a free-standing (110) film of 8 cation layers cut from monoclinic (P21/c) HfO2 (with 3 HF taken up on each face per 38 Å² cell) was studied in LDA on r2SCAN+rVV10 geometries (remark: not checked against measurements), where its E_surf (mean of both faces, relative to the crystal and free HF at 0 K) equals -1.11 J/m^2, its ΔE vs. bulk m-phase (P21/c) and free HF at 0 K equals -328.7 meV per cation and its adsorption energy per HF relative to the bare film (negative if favorable) equals -2.231 eV.
a free-standing (011) film of 12 cation layers cut from monoclinic (P21/c) ZrO2 (bare) was studied in one-shot HSE06 on r2SCAN+rVV10 orbitals and geometries (remark: not checked against measurements), where its E_surf (mean of both faces) equals 1.49 J/m^2 and its E_rel (reference: bulk monoclinic P21/c) equals 293.2 meV per cation.
a free-standing (111) film of 5 cation layers cut from non-polar orthorhombic (Pbcn) Hf0.5Zr0.5O2 (indexed on a 4.9 × 5.7 × 5.2 Å cell, Hf and Zr in alternate planes, at +3% biaxial strain, bare) was studied in one-shot HSE06 on r2SCAN+rVV10 orbitals and geometries (remark: not checked against measurements; it may have no barrier to the lower form; only metastable), where its E_surf (mean of both faces, relative to the equally strained crystal) equals 1.26 J/m^2 and its E − E_bulk(monoclinic P21/c, unstrained) equals 548.3 meV per cation.